First-principles data

| formula | space group | case | method | remark | result | observed |
|---|---|---|---|---|---|---|
| Br<sub>6</sub>CsInSr | P312, No. 149 | at the lattice parameters of CsSrInCl<sub>6</sub> | r²SCAN | - | mean distance to the closest neighbouring atom 2.781 Å; d<sub>avg</sub> (Br site to first-shell neighbours) 2.671 Å | - |
| Bi<sub>2</sub>O<sub>6</sub>Sr | P-31m, No. 162 | - | HSE | - | computed energy band gap 2.77 eV | optical gap = 2.0 eV (diffuse reflectance) |
| Cd2Sn2BiAs3 | C2 | - | SOGGA | - | lowest Γ-point phonon frequency excluding acoustic modes (imaginary reported as negative) 28.27 1/cm | - |
| MoVCu2Ge4 | P4mm | - | HSE | doubtful: it includes the strain energy of another functional's geometry | E<sub>f</sub> -0.08 eV per atom | - |
| GdCu2In | Fm-3m | - | r²SCAN | - | mean density of states in a window of roughly ±0.2 eV centred on E<sub>F</sub> 0.334 states/eV per atom; Fermi velocity averaged over the Fermi surface 6.799 10⁵ m/s; spin polarization P close to the Fermi level -21.75 %; maximum atom-resolved spin moment 7.105 Bohr magnetons | - |
| AgMgZn<sub>2</sub> | P4/mmm, No. 123 | at the lattice parameters of MgPdZn<sub>2</sub> | r²SCAN | - | mean density of states in a window of roughly ±0.2 eV centred on E<sub>F</sub> 0.269 states/eV per atom; Fermi velocity averaged over the Fermi surface 12.08 10⁵ m/s; Drude ħω_p (rms average over x, y and z) 9.019 eV; in-plane Drude plasma frequency 9.260 eV; c-axis unscreened plasma energy 8.516 eV; directionally averaged resistivity–mean free path product 8.267 10⁻¹⁶ Ω m² | - |
| ClO<sub>2</sub>Rb | Cmcm, No. 63 | (001) in-plane biaxial strain of -0.5% | r2SCAN+D4 | without LO-TO splitting | highest optical phonon frequency at Γ 831 1/cm | - |
| chalcopyrite beryllium silicon nitride | I-42d, No. 122 | at p = 7.5 GPa | optB86b-vdW | - | computed energy band gap 3.64 eV | - |
| CuPd<sub>2</sub>Sn | I4/mmm, No. 139 | (010) in-plane biaxial strain of -3% | TM | - | mean density of states in a window of roughly ±0.2 eV centred on E<sub>F</sub> 0.347 states/eV per atom; Fermi velocity averaged over the Fermi surface 8.791 10⁵ m/s; mean in-plane stress σ<sub>∥</sub> (positive = tensile) -4.679 GPa | - |
| RbKGaF5 | Pmmm | - | TM | - | computed energy band gap 5.70 eV | - |
| Mg2NbN3 | C2/c | - | r²SCAN | without LO-TO splitting | highest optical phonon frequency at Γ 795 1/cm | - |
| Pt2Au3 | R-3m | -2% biaxial strain in the (0001) plane | GGA-PBEsol | - | mean density of states in a window of roughly ±0.2 eV centred on E<sub>F</sub> 0.429 states/eV per atom; strain energy 14.34 meV atom⁻¹; mean in-plane stress σ<sub>∥</sub> (positive = tensile) -7.462 GPa | - |
| CsH<sub>6</sub>InLiRb | P3m1, No. 156 | (0001) in-plane biaxial strain of +0.8% | PET-MAD-S 1.6 (machine-learned potential) | - | cell volume per atom 17.4 Å³/atom | - |
| LuSc3N4 | P-6m2 | - | B3PW91 | - | computed direct band gap 2.504 eV | - |
| CaNi<sub>2</sub>Si | P6<sub>3</sub>/mmc, No. 194 | - | r2SCAN-L | - | E<sub>f</sub> -0.53 eV per atom | - |
| CuHf<sub>4</sub>Rh | P4/mmm, No. 123 | at the lattice parameters of Hf<sub>4</sub>RhAu | GGA-PBEsol | - | phonon-limited in-plane resistivity ρ<sub>ab</sub> at 300 K 22.36 μΩ-cm; ρ<sub>c</sub> (phonon-limited, 300 K) 50.67 μΩ-cm; λ<sub>ep</sub> 0.312; mean free path l<sub>e</sub> of conduction electrons at 300 K 6.647 nm | - |
| BaMnAs | P4/nmm | on the lattice of BaMnP | HSE | - | computed energy band gap 0.00 eV | - |
| AgGaZr<sub>4</sub> | I422, No. 97 | -1.6% strain applied along the [100] axis | r2SCAN+SOC | - | computed energy band gap 0.00 eV | - |
| MgScZr2N | P4/mmm | on the lattice of MgScTi2N | optB88-vdW | - | mean density of states in a window of roughly ±0.2 eV centred on E<sub>F</sub> 0.455 states/eV per atom | - |
| B<sub>7</sub>N<sub>4</sub>P<sub>3</sub> | I-4m2, No. 119 | - | LDA | doubtful: it includes the strain energy of another functional's geometry | E<sub>f</sub> -0.83 eV per atom | - |
| HfSeTe | P3m1 | at 4.5 GPa | rMS-RPBEl | - | mean density of states in a window of roughly ±0.2 eV centred on E<sub>F</sub> 0.226 states/eV per atom; Fermi velocity averaged over the Fermi surface 4.213 10⁵ m/s | - |
| SrRhSi6 | P4/mmm | - | PET-MAD-S 1.6 (machine-learned potential) | - | lowest Γ-point phonon frequency excluding acoustic modes (imaginary reported as negative) 106.7 1/cm | - |
| Ba2NiHg | R3m | on the lattice of Ba2NiZn | r²SCAN | - | mean density of states in a window of roughly ±0.2 eV centred on E<sub>F</sub> 0.884 states/eV per atom; Fermi velocity averaged over the Fermi surface 2.823 10⁵ m/s | - |
| CaGe | Cmcm, No. 63 | (001) in-plane biaxial strain of -3% | r²SCAN | - | cell volume per atom 23.5 Å³/atom | - |
| AuNiTe | P4/nmm, No. 129 | - | GGA-PBEsol | - | E<sub>f</sub> -0.02 eV per atom | - |
| barium aluminum oxide | Ama2, No. 40 | (001) in-plane biaxial strain of +1% | r²SCAN | - | unit-cell parameter a 8.896 Å; length of lattice vector b 9.215 Å; unit cell dimension c 5.130 Å; density ρ 4.032 g/cc; mean distance to the closest neighbouring atom 1.903 Å; d<sub>min</sub>(O–first shell) 1.755 Å | unstrained BaAl2O4 (P63): density = 3.99 g/cm³ |
| Bi2In2S5O | P1 | -2.25% biaxial strain in the (010) plane | GGA-PBEsol | without LO-TO splitting | highest optical phonon frequency at Γ 470 1/cm | - |
| Cd<sub>4</sub>SSe<sub>2</sub>Te | P-4m2, No. 115 | - | HISS+SOC | - | cell volume per atom 29.0 Å³/atom | - |
| MoPd<sub>2</sub> | Immm, No. 71 | - | GGA-PBEsol | - | v<sub>t</sub> (polycrystal) 3.116 km/s; Debye temperature derived from elastic moduli 425.0 K | - |
| HfS<sub>2</sub>Te<sub>2</sub>Zr | P-3m1, No. 164 | under biaxial strain of +1.5% in the (0001) plane, other dimensions fixed | r2SCAN-L | - | mean density of states in a window of roughly ±0.2 eV centred on E<sub>F</sub> 0.299 states/eV per atom | - |
| S<sub>5</sub>SeSr<sub>6</sub> | C2/m, No. 12 | - | GGA-PBEsol | without LO-TO splitting | highest optical phonon frequency at Γ 237 1/cm | - |
| ZrRuCoAl | F-43m | - | GGA-PBEsol | - | bulk modulus K 196 GPa | - |